Formula & System & Theory & Remark & Mean Cl–In bond ICOHP for added Cl coordinated by 1 Ga and 1 In atoms [eV] & Average ICOBI bond order of the Cl–In bonds of added Cl bonded to 1 Ga and 1 In & Mean Cl-Ga ICOHP for added Cl bonded to 1 Ga and 1 In [eV] & Mean Cl-Ga bond order ICOBI for added Cl bonded to 1 Ga and 1 In \\
\hline
Cl-adsorbed In$_{0.5}$Ga$_{0.5}$As(110) (θ = 5.5 Cl/nm², initially adsorbate-free surface) & lateral cell area of 1.46 nm² & r2SCAN+rVV10 & a rebuilt layer, which a real surface needn't reach; from a provisional projection; the alloy is an ordered stand-in & -3.26 & 0.48 & -4.60 & 0.62 \\